DFT (r2SCAN) run on Al₂W₃Nb₃ in Pmm2 finished: DOS within ~0.2 eV of E_F = 0.850 states/eV per atom
DFT-PBE run on TaBiCs₄Cl₁₂ in R3̄m, +1% (0001) biaxial strain, out-of-plane dimension fixed finished: hole conductivity effective mass (directional harmonic mean) = 3.545 m0, strain energy = 0.297 meV atom⁻¹, avg. in-plane stress (+ = tension) = 0.123 GPa
PBE+D3(BJ) run on BeCdH₂F₂ in Cmmm finished: formation energy per atom = -1.15 eV per atom
PET-OMAD-S (machine-learned potential) run on Si₉C in Cm finished: frequency of the lowest Γ-point optical mode (negative values denote imaginary frequencies) = 117.6 cm⁻¹
PET-OMat-S (machine-learned potential) run on C14 Laves phase Li₂Ca in P6₃/mmc finished: c44 = 2.97 GPa, VRH Poisson's ratio = 0.365, polycrystalline longitudinal elastic wave velocity v_l = 4.098 km/s, polycrystalline shear wave velocity = 1.892 km/s, elastic Debye temperature θ_D = 209.8 K
PET-OMat-S (machine-learned potential) run on Sn₂CGe in P3m1 (remark: without LO-TO splitting) finished: maximum zone-center phonon frequency (no LO-TO splitting) = 603 cm⁻¹
DFT-PBEsol run on CuNi in P6̄m2 finished: formation energy per atom = 0.02 eV per atom
DFT-PBEsol run on InGaO3 in C2/m finished: effective mass of electrons = 0.18 m0
DFT-PBE run on WAlN2 in P3m1, +3% biaxial strain in the (0001) plane finished: a-axis lattice constant = 3.087 Å, lattice constant c = 5.705 Å, crystallographic density D_x = 8.423 g cm⁻³, average nearest-neighbor distance = 1.927 Å, shortest Al nearest-neighbour distance = 1.880 Å, longest Al bond length in the first coordination shell = 1.902 Å
DFT (r2SCAN) run on HfLaNO₂ in I2₁2₁2₁ finished: a-axis lattice constant = 5.856 Å, b-axis length = 5.864 Å, lattice constant c = 8.103 Å, crystallographic density D_x = 8.675 g cm⁻³, average nearest-neighbor distance = 2.175 Å, shortest N nearest-neighbour distance = 2.069 Å
DFT-PBEsol run on FeF₃ in Pm3̄m, ε_biax = +1.6% in the (001) plane finished: highest spin magnetic moment among all atomic sites = 3.914 Bohr magnetons, strain energy = 5.181 meV atom⁻¹, avg. in-plane stress (+ = tension) = 3.670 GPa [measured: unstrained FeF3 (pyrochlore, Fd-3m): ordered moment = 3.32 μB (for Fe, neutron diffraction)]
DFT-PBE run on CsCl-type LiCl finished: energy relative to the rock-salt phase = 282.4 meV atom⁻¹